Calculated properties

We ran binary-encounter-Bethe (BEB) theory on G0W0 levels//ωB97X-D3(BJ) on gaseous ClOF (name: fluorooxochlorine) (remark: not checked against measurements) and found that its Maxwellian electron-impact ionization rate coefficient at Te = 2 eV is 5.8e-17 m³/s, its Maxwellian electron-impact ionization rate coefficient at Te = 3 eV is 5.8e-16 m³/s, its Maxwellian electron-impact ionization rate coefficient at Te = 5 eV is 4.7e-15 m³/s and its Maxwellian electron-impact ionization rate coefficient at Te = 10 eV is 3e-14 m³/s.
We ran r²SCAN with semicore states on a Zn atom (bonded to 4 O at 1.89 to 2.01 Å) in amorphous In-Zn oxide (In:Zn = 2:1) (defect-free, quenched sample 5) (remark: such values missed their lab check; a learned potential made the glass) and found that its QCC C_Q for Zn-67 is 21.3 MHz.
We ran HISS on the oxygen-vacancy–hydrogen complex near the interface of a-Al₂O₃-capped β-Ga₂O₃(2̄01) (β-Ga₂O₃, 6.0 Å from interface 1) (remark: one site in one model; the passivant doesn't stay bonded at the defect; its depth differs with its charge; the same calculation in HSE06 missed its lab check) and found that its Fermi-level position of the +3/+1 charge-state crossover above the β-Ga₂O₃ VBM is 3.12 eV.
We ran PBEsol on antimony atoms randomly occupying aluminum lattice sites in intermetallic NiAl (space group No. 221) (defect-to-lattice-site ratio 2.8:100, corresponding to 6% of the aluminum positions) and found that its D_calc is 6.33 g/cm3 and its ΔV/V0 vs. the defect-free crystal with equal site count (uncertainty ≥ 0.5 percentage points) is 2.3 %.
We ran HSE06 on a Ga dangling bond (backed by two Sb and one O) near the interface of Al2O3 on Ga-terminated GaSb(001) (0.2 Å into the GaSb from interface 1, the upper cation-terminated (001) face of GaSb against Al2O3, total charge +1, reaction: Ga-H + H on an anion → bare Ga + H2) (remark: one path at one site in one model; not checked against measurements) and found that its ΔE of the transition state vs. lone neutral DB, free H₂ and one hole at E_VBM(GaSb) is 0.16 eV and its energy of the final configuration relative to an isolated uncharged dangling bond, H₂ in vacuum and a hole at the valence-band maximum of GaSb is -0.06 eV.
We ran r²SCAN+rVV10 on a 2-atom Bi cluster on bare Ge(100), with buckled dimers (p(2×2)) (lowest form found, unreacted with the surface) (remark: this method missed its lab check; may include a change of the surface itself) and found that its energy released per atom when isolated adatoms aggregate into the cluster (positive if exothermic) is 0.65 eV and its detachment energy of one atom to an isolated adatom is 1.29 eV.
When the reaction Al* + 3 F* + Ga(NMe2)3(g) → Al vacancy + AlF2(NMe2)(g) + GaF(NMe2)2(g) at a top Al atom (originally bonded to 6 F) on 6-fold site of α-AlF₃(011̄2) (1.92 nm² slab cell) is calculated with rev-vdW-DF2//r²SCAN+rVV10 (remark: r2SCAN+rVV10 missed its lab check on which materials etch), the ΔE_rxn per atom removed (overall reaction) is 4.96 eV.
When the etch step *GaCl + HCl(g) → *GaCl-Cl + H (on 1 As), where Cl is shared with Ga (HCl splitting its H-Cl bond; once the site has reacted with 1 HCl) on pristine GaAs(110) (A_cell = 1.35 nm²) is calculated with r²SCAN+rVV10 (remark: the molecule first splits at other atoms; the saddle covers only a later part of the step; so low a frequency is only rough), the lower bound on the imaginary frequency of the transition state is 83 1/cm.
When oxygen atoms inserted at random interstitial positions in Mo₃Si (molybdenum silicide) (space group No. 223) (12.0 defects per 100 lattice sites) is calculated with r²SCAN on PBEsol geometries (remark: the interstitials may not be on their most stable site), the N(EF) is 0.50 states/(eV atom).
When the reaction N-TaCl4* + NH2 → N-TaCl3(NH2)* + Cl (ligand's substitution by a radical; following N-H* + TaCl5 → N-TaCl4* + HCl; the grafted Ta is bonded to one N of the surface) on θ-TaN(0001) capped by a complete NH layer in place of the next N plane (in-plane supercell area 0.89 nm²) is calculated with RPBE//r²SCAN+rVV10 (remark: not checked against measurements; its electronic state is in doubt), the activation energy with respect to the adsorbed reactant is 0.44 eV, the transition-state energy relative to the separated reactants is -0.30 eV, the reverse activation energy from the adsorbed products is 0.94 eV and the energetic span δE, max(Ej − Ei) with state j after state i, desorption included is 1.62 eV.
We ran r2SCAN on an atom of copper replacing aluminum at the coincidence interface joining the (111) face of Al₃Sc to the (0001) face of ruthenium (substitutional Al site, distance to interface 1.1 Å, area per solute atom 0.87 nm², surface unit cell ratio 3:13, rotation angle 16.1°, Ru strain 2.7% and 2.7%) (remark: not checked against measurements; an idealized interface, with no sites tried inside the Ru) and found that its solute binding energy relative to a substitutional site in bulk Al₃Sc, negative if bound is 0.25 eV.
When the reaction Ni(iPr-amd)* → Ni* + iPr-amd* on Al-terminated Ni2Al3(10-11) (iPr-amd: N,N'-diisopropylacetamidinate) is calculated with optB88-vdW//rev-vdW-DF2 (remark: this method puts whole depositions too far uphill), the ΔEr (each adsorbed species calculated separately) is -0.18 eV.
We ran r2SCAN on an O atom (bonded to 2 In and 1 Ga; 3.38 Å from the defect) at an O vacancy with one H 2.6 Å away (charge -1; as H on metal; the missing O was bonded to 1 In, 1 Ga and 1 Zn; the metals nearest to the vacant site are In at 1.5 Å, Ga at 1.6 Å, Ga at 2.6 Å, Ga at 3.5 Å and Ga at 3.6 Å) in amorphous InGaZnO4 (remark: not checked against measurements; a learned potential made the glass; the structure isn't a minimum in HSE06; metals trap two of the electrons, and in HSE06 such forms are almost never as stable as charge +1; without the cell's charged background, about 0.2 eV higher per unit of positive charge; with the core hole its sign may differ) and found that its initial-state chemical shift of the O 1s binding energy from its mean in the defect-free film is -0.63 eV and its O 1s binding energy shift in the initial-state approximation, relative to the same atom without the defect is -0.36 eV.
We ran binary-encounter-Bethe (BEB) theory on G0W0 levels//ωB97X-D3(BJ) on gaseous SnF(NH2)2 (name: diamidofluorotin) (remark: not checked against measurements) and found that its electron energy at the peak of the ionisation cross section is 78 eV.
We ran HSE06 on r²SCAN geometries on an O atom (bonded to 3 Ga; 3.12 Å from the defect) at an O vacancy holding one H (charge +1; as H on metal; the missing O was bonded to 3 Ga; nearest metals Ga at 1.7 Å, Ga at 1.9 Å, Ga at 2.8 Å, Ga at 2.9 Å and Ga at 3.2 Å) in glassy Ga₂O₃ (remark: such values missed their lab check; a learned potential made the glass) and found that its C_Q(¹⁷O) is 5.46 MHz.
We ran rev-vdW-DF2 on the formation of CoCl* and Cl* from CoCl₂* on the Co/Si-terminated CoSi(100) slab at an initial coverage of 13.7 Si* per nm² (slab cell with a surface area of 1.17 nm²) (remark: this method missed its lab check on clean surfaces' barriers; the surface itself rearranges; the layer rearranges into a higher form than its reference, and a lower one may exist; the saddle has no imaginary mode on a rigid slab) and found that its Ea of the reverse step, with the products adsorbed apart as the reference is 0.91 eV.
We ran PBE0-D3(BJ)/SMD//B3LYP-D4 on the cleavage of the Al–P bond by HCl in water for the AlCl₂(H₂O)-PH₂ cluster model of AlP (explicit solvation by 3 extra waters, 1 molar etchant in preassociated form, bond from metal to entering group formed first) (remark: this method missed its lab check; includes the metal's uptake of water; the metal may hold too few waters) and found that its Gibbs free energy change from the separated reactants to the product complex at 25 °C is -83.7 kJ mol⁻¹.
We ran PBEsol on the band of the antisymmetric Hf-N stretch of NH2 bonded to Hf (mixed with the rock of NH2 bonded to Hf; one mode per cell) at the reacting site after the step N-Hf(NH2)(NEtMe)2* + NH3 → N-Hf(NH2)2(NEtMe)* + HNEtMe (earlier: Hf(NEtMe)4 binds at N-H and loses NEtMe as HNEtMe, then NH3 replaces the grafted group's NEtMe with NH2, releasing HNEtMe) on β-Si₃N₄(0001) (NH₂: 6.0 nm⁻², NH: 6.0 nm⁻²) (1.5 nm² per periodic cell) (remark: not checked against measurements; the product may have lower forms; less sure, as it couples to atoms that were held) and found that its surface-normal component of the infrared intensity per cell is 0.3 km/mol.
We ran r2SCAN on interstitial H in amorphous SnO2 (charge -1, with H bonded to Sn at 1.70 Å, and 2.29 Å from the nearest O) (remark: a learned potential made the glass; this method's wavenumbers just missed their lab check) and found that its highest H vibrational frequency in the harmonic approximation is 1961 1/cm and its Bader charge on H is -0.26 e.
We ran r²SCAN+rVV10 on ZrO₂ + 6.25 at.% Tb (cation basis), orthorhombic Pbca, antipolar, with 1.56% of O sites empty to balance the dopant charge (relaxed lattice parameters and positions (zero stress), one Zr₃₀Tb₂O₆₃ SQS, no configurational averaging) (remark: not checked against measurements) and found that its shortest pseudocubic lattice parameter is 5.051 Å, its bpc (apc ≤ bpc ≤ cpc) is 5.115 Å and its longest edge of the pseudocubic cell is 5.275 Å.
When W on In's site in zinc-blende InP (space group F-43m) (neutral, 1 unpaired electron) is calculated with r2SCAN, the nearest-neighbor W–P distance (4 P atoms) is 2.36 Å.
We ran RPBE on an isolated Zr adatom at a close-packed step edge of Rh(100) and found that its adsorption energy difference between the foot of the step and the terrace (step minus terrace, negative if the step is favored) is -0.435 eV.
When C at the Al position (C_Al) in InAlP₂ (indium aluminum phosphide) (space group No. 115) is calculated with DD-RSH-CAM, the nearest-neighbour C–P distance, charge state +1 is 1.98 Å, the Δr(C) from the lattice site, q = +1 is 0.00 Å, the nearest-neighbour C–P distance, charge state 0 is 1.85 Å, the Δr(C) from the lattice site, q = 0 is 0.61 Å, the nearest-neighbour C–P distance, charge state -1 is 1.80 Å and the Δr(C) from the lattice site, q = -1 is 0.83 Å.
We ran optB88-vdW//rev-vdW-DF2 on the reaction Ti(N(CH3)2)Cl* → Ti(N(CH3)2)* + Cl* on Si/Ti-terminated Ti5Si3(0001) (remark: the same calculation in rev-vdW-DF2 missed its lab check; the program warned about an electronic state) and found that its Ea from the adsorbed reactant is 0.41 eV.
When the Na–vacancy complex (Na_Cu–V_Cu) in cuprite Cu₂O (charge -1, atom: O with 3 Cu at 1.82 to 1.83 Å and 1 Na at 2.26 Å, 1.7 Å from the defect) is calculated with r²SCAN ΔSCF (remark: such values missed their lab check), the O 1s core-level shift relative to the perfect crystal is -1.41 eV, the initial-state term of ΔEB(O 1s) (defective minus perfect crystal) is -1.37 eV and the final-state relaxation contribution to the O 1s BE shift from the perfect-lattice value is -0.04 eV.
We ran HSE06 ΔSCF on r²SCAN+rVV10 geometries on a surface Al atom (bonded to 3 O, and to 2 O of the adsorbate; 0.5 Å below the adsorbate-free surface's top heavy atom) beside reacted acetylacetone (enol) (split into C5H7O2 (on Al) and H (on O)) on bare a-Al₂O₃ surface (surface coverage 0.90 nm⁻²) (remark: one small patch, and a learned potential made the glass; other products may be lower) and found that its Al 2p3/2 binding energy shift relative to the substrate peak is -0.02 eV.
We ran rev-vdW-DF2//r²SCAN+rVV10 on the reaction O-Hf(C5H5)(NMe2)2* + O → O-HfO(C5H5)(NMe2)* + NMe2 (ligand's substitution by a radical; following O-H* + HfCp(NMe2)3 → O-Hf(C5H5)(NMe2)2* + HNMe2; the grafted Hf is bonded to two O of the surface) on hydroxylated HfO₂ (monoclinic) (1̄11), 2.3 terminal + 2.3 bridging OH/nm^2 (in-plane supercell area 1.31 nm²) (remark: not checked against measurements; other bonds change too) and found that its ΔE_rxn from the separated reactants to the separated products is -2.86 eV.
When polar orthorhombic (Pca21) Hf0.5Zr0.5O2 with Pr on 6.25% of the cation sites and compensating vacancies on 1.56% of the O sites (stress-free, one quasi-random Hf15Zr15Pr2O63 cell) is calculated with PBEsol, the average clamped static dielectric constant is 24.9, the long-axis (a) static dielectric constant, strain-clamped is 21.7, the static dielectric constant along b at fixed strain is 26.6 and the polar-axis (c) static dielectric constant, strain-clamped is 26.4.
When the reaction Si-N + CH3OH → Si-OCH3 + H-N of one molecule with one Si-N bond in amorphous SiBCN containing 8 atomic percent hydrogen (modeled as Si₂₈B₂₄N₅₄C₈H₁₀) (at the saddle point of the reaction at a single typical 1.79 Å bond, target Si 4-fold coordinated by N, leaving N 3-fold by Si at 114° and 132° to the bond) is calculated with r²SCAN+rVV10 (remark: the glass is a bond-switching model; other bonds change too; the attacked bond doesn't fully break), the imaginary vibrational frequency with the remaining glass atoms frozen is 1325 1/cm, the Si–N distance for the scissile bond (attacked to departing atom) is 1.85 Å, the distance from the molecule-derived O to the attacked Si site is 2.44 Å, the d(O_molecule–H_transferred) is 1.26 Å and the N(leaving)–H(transferred) distance is 1.40 Å.
When Au on Ga's site in zinc-blende GaP (space group F-43m) (charge +1, spin 3/2, about Td symmetry, nucleus: P with 3 Ga at 2.36 to 2.37 Å and 1 Au at 2.42 Å, 2.42 Å from the atom with the most spin, mean of 4 alike) is calculated with PBEsol on HSE06 geometries (remark: the ground state is unsure; a mean over unlike nuclei or directions; not a gapped ground state in this method; the isotropic part lacks core polarization; in a test radical the isotropic part was over 25% off the all-electron value), the isotropic component of the phosphorus-31 hyperfine tensor is 38.7 MHz and the dipolar ³¹P hyperfine coupling T (A∥ = A_iso + 2T) is 22.6 MHz.
When platinum interstitial at the Lomer edge dislocation in Si (space group No. 227) (Burgers vector 1/2⟨110⟩, line along ⟨110⟩, glide plane (001), core structure: 5/7 ring, one defect per 15.4 Å of line) is calculated with r2SCAN (remark: this method missed its lab check; the crystal between the cell's cores is strongly sheared), the segregation energy to the dislocation with EF at VBM + 0.21 eV, sign chosen so that positive means attraction is 1.49 eV and the segregation energy to the dislocation with EF at VBM + 0.54 eV, sign chosen so that positive means attraction is 1.49 eV.
We ran rev-vdW-DF2//r²SCAN+rVV10 on the reaction GaCl(g) + H* → GaHCl* (insertion in a surface bond) at a surface N atom on H-covered AlN(000-1) (H on three top atoms in four, 1.00 nm² cell) (remark: not checked against measurements) and found that its ΔE‡ relative to the adsorbed reactants is 1.73 eV, its transition-state energy relative to the separated reactants is 0.43 eV and its barrier ΔE‡ to the back reaction is 1.06 eV.